compound  system  theory  remark  isotropic hyperfine parameter a for ¹⁷O [MHz]  A_dip(¹⁷O) (A∥ = A_iso + 2A_dip) [MHz]  ¹⁷O quadrupolar coupling constant CQ [MHz]  Voronoi spin population of the atom [electrons]
monoclinic HfO₂  Pb at the Hf position (Pb_Hf), charge -1, spin 1/2, about C1 symmetry, nucleus: O with 2 Hf at 1.99 to 2.08 Å and 1 Pb at 2.16 Å, 2.16 Å from the atom with the most spin  PBEsol on HSE06 geometries  this charge is never the stable one  -50.1  -15.4  -1.85  0.098
monoclinic ZrO₂  Al-Ta pair (Al_Zr–Ta_Zr), charge +1, spin 1/2, about C1 symmetry, nucleus: O with 3 Zr at 2.04 to 2.19 Å, 2.78 Å from the atom with the most spin  DD-PBE0 on HSE06 geometries  a lower, rearranged state exists  -7.78  -7.36  1.13  0.041